Q: What does PBEsol ΔSCF on r2SCAN+rVV10 geometries give for a C atom (in C5HF6O2; bonded to 3 F and C; C-F 1.33 to 1.37 Å, C-C 1.54 Å) of reacted hexafluoroacetylacetone (enol) (split into C5HF6O2 (on In) and H (on O)) on hydroxylated (111)-oriented slab of bixbyite In₂O₃ with 3.4 bridged OH groups per nm² (at a coverage of 0.56/nm²) (remark: not checked against measurements; other products may be lower; less sure, as electrons probably drifted into a level that the hole pulls down)?
A: The C 1s core-level shift (CLS) referenced to C in gas-phase hfacH bound to 3 F and C with bond lengths to heavy atoms of 1.32, 1.34, 1.35 and 1.54 Å is -1.82 eV.

Q: What does r2SCAN give for V_O–N complex near the a-HfO₂/a-SiO₂ interface (2.0 Å into the a-HfO₂ from interface 1) (remark: one site in one model; the defect moves or rebonds away from this site; a lower structure may be missing; not checked against measurements)?
A: The dissociation energy for release of a free N atom, defect charge q = +2 in both initial and final states is 1.34 eV and the binding energy Eb referenced to an isolated N atom, positive for a bound state, for the Fermi level at the middle of the amorphous HfO₂ band gap is 5.87 eV.

Task: estimate the transition-state theory on rev-vdW-DF2//r2SCAN+rVV10 result for the reaction O-H* + InMe3 → O-InMe2* + CH4 (first ligand exchange) on OH-terminated 4H-SiC(0001) with one OH per surface Si (cell area 0.98 nm²) (remark: r2SCAN+rVV10 missed its lab check on barriers; on the hexagonally stacked one of this polytype's two terraces).
Answer: log10 of the gas-surface reaction rate per available site (s⁻¹) at a reactant partial pressure of 1 Torr and 100 °C -0.2, log10 of the gas-surface reaction rate per available site (s⁻¹) at a reactant partial pressure of 1 Torr and 200 °C -0.3, log10 of the gas-surface reaction rate per available site (s⁻¹) at a reactant partial pressure of 1 Torr and 300 °C -0.3, log10 of the gas-surface reaction rate per available site (s⁻¹) at a reactant partial pressure of 1 Torr and 400 °C -0.3, log10 surface reaction rate constant (s⁻¹, from the adsorbed state, 100 °C) 6.4 and log10 surface reaction rate constant (s⁻¹, from the adsorbed state, 200 °C) 7.7

Q: What does r2SCAN with semicore states give for a Zn atom (bonded to 4 O at 1.86 to 2.11 Å) in amorphous Ga-Zn-O with Ga:Zn = 1:2 (pristine, quenched model 5) (remark: such values missed their lab check; a learned potential made the glass)?
A: The ⁶⁷Zn quadrupole coupling constant (C_Q) is 33.6 MHz.

Q: What does PBEsol give for the band of the bend of CH bonded to two C and Hf (mixed with the C-C stretch of CH bonded to two C and Hf; antisymmetric deformation of CH3 bonded to N; the highest in wavenumber of 6 such; 3 modes per cell) at the reacting site before the step O-H* + (O)2Hf(C5H5)(NMe2)* → (O)3Hf(C5H5)* + HNMe2 (earlier: HfCp(NMe2)3 binds at O-H and loses NMe2 as HNMe2, then the grafted group loses NMe2 as HNMe2 to another O-H) on amorphous SiO₂ with a surface OH density of 4.1 nm⁻² (1.5 nm² surface cell) (remark: not checked against measurements; one small patch, and a learned potential made the glass; rough, from few k-points)?
A: The IR band intensity per simulation cell (sum over both field directions parallel to the surface) is 17 km/mol.

Task: estimate the ωB97M-V//r2SCAN+rVV10 result for MoCl5 adsorbed on amorphous Al2O3 with 7.2 F per nm² (coverage 0.90 per nm², intact) (remark: not checked against measurements; one small patch, and a learned potential made the glass; the surface is metastable, as it has a lower form; at best metastable, as a reacted form is lower in r2SCAN+rVV10).
Answer: binding energy to the surface (negative if bound) -1.51 eV

Task: estimate the r2SCAN+rVV10 result for a reorganized form of the bare monoclinic ZrO₂ (001) facet after HCl adsorption to a coverage of 5.6 nm⁻² (1.07 nm² supercell) (remark: a rebuilt layer, which a real surface needn't reach).
Answer: initial-state mean Bader charge of the surface oxygen atoms that go on to bond 1 added H -1.24 e, mean Bader charge of surface O bonded to 1 added H, after modification -1.29 e, starting mean length of the surviving O–Zr back bonds at surface O to which 1 added H will be bonded 1.968 Å and mean d(O–Zr) of intact back bonds, post-modification, surface O with 1 added H 2.093 Å

Q: What does LAK on r2SCAN geometries give for a Ga atom (bonded to 4 O at 1.81 to 1.92 Å) in amorphous In-Ga-O with In:Ga = 1:5 (pristine, quenched model 3) (remark: such values missed their lab check; a learned potential made the glass)?
A: The quadrupole interaction constant C_Q of the ⁷¹Ga nucleus is -18.5 MHz.

Task: estimate the rev-vdW-DF2 result for Si/Ti-terminated TiSi(210) with S in a subsurface interstitial position (axes b < c < a, 1.0 S atoms/nm², most stable site 2.15 to 4.3 Å deep) (remark: this method missed its lab check on pure metals; metastable, as a structure with a displaced host atom lies over 1 eV lower).
Answer: E_abs (S reference: H₂S(g) − H₂(g), exothermic if < 0) 2.04 eV and relative energy (on-surface sulfur taken as zero) 4.10 eV

Task: estimate the r2SCAN + transition-state theory with a kT/h prefactor result for a gallium dangling bond back-bonded to three arsenic atoms near the interface of HfO₂ with the (110) surface of GaAs (1.0 Å into the GaAs from interface 1, the upper (110) face of GaAs against HfO2, total charge +1, reaction: Ga-H + H on an anion → bare Ga + H2) (remark: one path at one site in one model; not checked against measurements).
Answer: log10 k_−1 (k_−1 in s⁻¹, reverse step, ZPE-corrected) at 125 °C 9.6 and log10 k_−1 (k_−1 in s⁻¹, reverse step, ZPE-corrected) at 400 °C 11.2

Task: estimate the PBEsol on r2SCAN geometries result for the Ta_Sc defect in ScAl (space group Pm3̄m) (remark: not checked against measurements).
Answer: Ta impurity formation energy, referenced to bulk Ta and bulk Sc 1.40 eV

Task: estimate the RPBE//rev-vdW-DF2 result for the dissociation of adsorbed SiH₂Cl₂ into adsorbed SiHCl₂ and H on Ni/Si-terminated NiSi(111) with 6.9 preadsorbed Cl atoms per nm² (supercell area of 1.16 nm²) (remark: the reactant is unbound in this method, so this means little).
Answer: forward barrier Ea,fwd, referenced to the adsorbed reactant 1.42 eV

Task: estimate the PBEsol on r2SCAN geometries result for vacancy-mediated migration of copper in ZrSi₂ (space group Cmcm) (on Si's site, paired with a Si vacancy, axes c < a < b) (remark: not checked against measurements).
Answer: vacancy–solute binding energy, positive for attraction -0.24 eV

Task: estimate the ωB97X-D3(BJ) result for the gas-phase reaction of CpNi(allyl) with SiCl(CH₃)₃ to give CpNiCl and Si(CH₂CHCH₂)(CH₃)₃.
Answer: Ni-Cl bond length in the first product (bond formed by the reaction) 2.10 Å, Mayer bond order of the first product's new nickel–chlorine bond 1.02, Hirshfeld charge q(Ni) in the first product 0.26 e, r_Si–C (new bond in product 2) 1.89 Å, Mayer bond order of the new Si-C bond in the second product 1.03 and q(Si) (Hirshfeld, second product) 0.39 e

Task: estimate the rev-vdW-DF2 with HSE06 band edges result for the Pdᵢ defect in HfZrO₄ (space group P1̄) (ordered compound, μi set to the pure elements) (remark: a lower state may be missing; not checked against measurements).
Answer: formation energy (EF = Eg/2) 3.54 eV and stable charge state q at midgap EF 2 e

Task: estimate the r2SCAN+rVV10//rev-vdW-DF2 result for Si₃H₈(ads) on NiSi₂(111) (Si-term., 1.7 PF₃/nm² preadsorbed) (supercell area of 1.15 nm²) (remark: the same calculation in rev-vdW-DF2 missed its lab check on clean surfaces).
Answer: ΔE_ads (negative for stable adsorption) -0.56 eV and adsorption energy relative to that on the clean surface (positive = destabilized) -0.05 eV

Q: What does TASK give for P on Si's site near the interface of SiO2 on the polar faces of 4H-SiC (1.4 Å into the 4H-SiC from interface 2, the C face, (000-1), of 4H-SiC against SiO2, at a site bonded to 4 C) (remark: one site in one model; shallow levels aren't counted)?
A: The stable charge state q for all Fermi levels in the 4H-SiC gap is 1 e.

Q: What does r2SCAN with semicore states give for an O atom (bonded to 4 Zn at 1.92 to 2.00 Å) (the higher in coupling of 2 such) in amorphous Ga-Zn-O with Ga:Zn = 1:5 (pristine, quenched model 7) (remark: such values missed their lab check; a learned potential made the glass)?
A: The electric quadrupole coupling constant C_Q of the O-17 nucleus is 4.06 MHz.

Q: What does PBE0-D3(BJ)//ωB97X-D3(BJ) give for the gas-phase dissociative electron attachment e⁻ + Te(NH2)(OtBu) → Te(OtBu)⁻ + NH2 (remark: not checked against measurements)?
A: The thermochemical onset at 0 K is 0.58 eV.

Task: estimate the RPBE-D3//r2SCAN+rVV10 result for AlEt3 adsorbed on hydroxylated wurtzite ZnO(0001), with 5.6 bridging OH per nm² (coverage 0.92 per nm², reacted: split into AlC4H10 (on O) and C2H5 (on Zn), 1 Al-C bond opened) (remark: not checked against measurements; the slab has an unscreened polarization field; counts from the monomer, though the vapour can be largely dimers; other products may be lower).
Answer: reactive adsorption energy relative to the gas-phase molecule (negative = exothermic) -3.55 eV

Q: What does RPBE give for Mg diffusion along the Σ5(310)[001] STGB in fcc Cu (remark: the same calculation in r2SCAN missed its lab check; may depend on the cell's width)?
A: The Em^[001] (Mg interstitial/interstitialcy) is 1.22 eV.

Task: estimate the HISS result for a Si DB (back bonds: 2 Ge, 1 O) near the HfO₂/SiO₂/Si₀.₇₅Ge₀.₂₅(001) interface (Si₀.₇₅Ge₀.₂₅ pseudomorphic to Si) (0.4 Å into the Si0.75Ge0.25 from interface 4, the lower (001) face of Si0.75Ge0.25 against SiO2, total charge 0, reaction: Si-H + H2S → Si-SH + H2) (remark: one path at one site in one model; more than one step, with one saddle converged; the products have a lower arrangement; not checked against measurements).
Answer: ETS − EFS 1.18 eV

Task: estimate the r2SCAN result for a Zn atom (neighbours O at 1.91, 2.18, 2.34 and 2.38 Å; H at 1.72 Å; nearest metal Ga at 2.97 Å; 1.72 Å from the defect) at an O vacancy holding one H (charge -1; as H on metal; the missing O was bonded to 1 In, 1 Ga and 1 Zn; nearest metals Zn at 2.2 Å, Ga at 2.2 Å, In at 2.5 Å, Ga at 2.8 Å and Zn at 3.1 Å) in amorphous In-Ga-Zn oxide (In:Ga:Zn = 1:4:1) (remark: such values missed their lab check; a learned potential made the glass; it may ionize in a larger cell; metals trap two of the electrons, and in HSE06 such forms are almost never as stable as charge +1).
Answer: ⁶⁷Zn quadrupole coupling constant (C_Q) -35.4 MHz and asymmetry parameter η of the electric field gradient tensor 0.85

Q: What does r2SCAN-D4/SMD//B3LYP-D4 give for the aqueous cleavage of the Ta-O bond of TaO(OH)2-OTaO(OH)2 (a cluster model of Ta2O5) by H3PO4 (1 further explicit water, etchant at 1 mol/L, a path on which the metal first binds the new group) (remark: this method missed its lab check; in ωB97M-V/SMD it lies below a neighboring minimum, so is no barrier from that side; includes the metal's uptake of water; the metal may hold too few waters; forms with a further bridge, which can be much lower, were left out)?
A: The free energy of the Ta–O bond-forming transition state TS1 relative to the isolated reactants at 25 °C is -47.7 kJ/mol.

Q: What does r2SCAN-D4/SMD//B3LYP-D4 give for the aqueous cleavage of the Sb-O bond of Sb(OH)2-OSb(OH)2 (a cluster model of the native oxide of a III-V compound of Sb) by acid hydrolysis with H3O⁺ (3 further explicit waters, etchant at 1 mol/L, associative path) (remark: this method missed its lab check; probably too high, as the hydronium must stay beside the bond)?
A: The free energy of the pre-reaction complex with respect to the isolated reactants at 25 °C is 14.1 kJ/mol.

Task: estimate the r2SCAN result for GaSb (F-43m) with Sn on 6.25% of the Ga sites (1.1×10²¹ cm⁻³) (periodic array of neutral dopants, at the undoped r2SCAN+rVV10 lattice) (remark: rough, as the carriers share unlike valleys).
Answer: average linear lattice expansion if the cell were free to relax 0.710 % and dopant-induced linear strain normalized to dopant density 6.46 Å3

Task: estimate the ωB97X-D3(BJ) result for the gas-phase oxidative addition Ru(PhEt) + PH3 → RuH(PhEt)(PH2) (PhEt: ethylbenzene).
Answer: length of the reacting P–H bond in the second reactant 1.42 Å, MBO of the reacting P–H bond in reactant 2 0.98 and Hirshfeld charge on P in the second reactant 0.02 e

Task: estimate the r2SCAN with semicore states result for a Ga atom (bonded to 5 O at 1.84 to 2.25 Å) in amorphous In-Ga oxide (In:Ga = 1:2) (defect-free, quenched sample 7) (remark: such values missed their lab check; a learned potential made the glass).
Answer: quadrupole interaction constant C_Q of the ⁷¹Ga nucleus 19.1 MHz

Q: What does r2SCAN+rVV10 give for a neutral Ge atom on In's site in clean InSb(110) (1.80 nm² cell)?
A: The average distance from the germanium atom in the uppermost atomic layer to the host atoms bonded to it is 2.67 Å, the average Ge–host bond length for Ge in the second atomic layer is 2.74 Å, the average germanium–host bond length (germanium in the third atomic layer) is 2.74 Å, the ⟨d(Ge–host)⟩, layer 4 is 2.75 Å and the mean bond length ⟨d(Ge–host)⟩ for Ge at a site in the 6th atomic layer is 2.75 Å.

Q: What does r2SCAN give for a Si_Ga-Zn_Ga pair in GaP (Cs-symmetric defect, net charge 0)?
A: The average Si–P bond length (4 bonds of the defect Si, 64-site supercell, single k-point) is 2.285 Å and the total magnetic moment (spin contribution) is 0 μB.

Task: estimate the r2SCAN-D4//ωB97X-D3(BJ) result for AlH(CH₃)₂ + CH₃CH₂OH → AlH(CH₃CH₂O)(CH₃) + CH₄ (gas-phase protonolysis).
Answer: reaction enthalpy ΔHr (298 K) -149.8 kJ/mol

Q: What does r2SCAN+rVV10 give for a surface Hf atom (bonded to 6 O, and to O of the adsorbate; 1.5 Å below the adsorbate-free surface's top heavy atom; one of 2 alike) beside intact adsorbed Hf(OtBu)4 on HfO₂(1̄11) (monoclinic, hydroxylated, 2.3 terminal OH nm⁻² + 2.3 bridging OH nm⁻²) (at a coverage of 0.57/nm²)?
A: The min. Hf-O bond distance is 2.02 Å, the longest Hf-O bond distance is 2.23 Å and the Hf–O bond length to the adsorbate is 2.17 Å.